Task: estimate the HISS result for interstitial H in α-quartz GeO2 (space group P3121) (net spin 0 μB at charge +1 and 1 μB at charge 0) (remark: one charge is never the lowest (negative U); this method missed its lab check).
Answer: transition level ε(+1/0) measured from the VBM 6.07 eV and transition level ε(+1/0) measured down from the CBM 0.84 eV

Q: What does HSE06 give for C on O's site next to interstitial H in alpha-Al2O3 (space group R-3c) (net spin 1 μB at charge +2 and 0 μB at charge +1, in a metastable form at charge +2) (remark: one charge is never the lowest (negative U))?
A: The transition level ε(+2/+1) measured from the VBM is 1.89 eV and the transition level ε(+2/+1) measured down from the CBM is 6.22 eV.

Task: estimate the HSE06 result for Se on Si's site next to interstitial Cl in diamond cubic Si (space group Fd-3m) (in its lowest form at each charge).
Answer: transition level ε(+1/0) measured from the VBM 1.08 eV, pressure coefficient of the (+1/0) transition level relative to the valence band maximum -12 meV/GPa and rate of change with pressure of EC − ET for the (+1/0) level -5 meV/GPa

Task: estimate the PBEsol on r2SCAN geometries result for a single interstitial Cr atom in a-Si3N4 (mean over cells' lowest sites) (remark: not checked against measurements; a learned potential made the glass; the guest binds to a flaw of the glass in some cells).
Answer: transition level ε(+3/+2) measured from the VBM 0.50 eV and transition level ε(+2/0) measured from the VBM 1.20 eV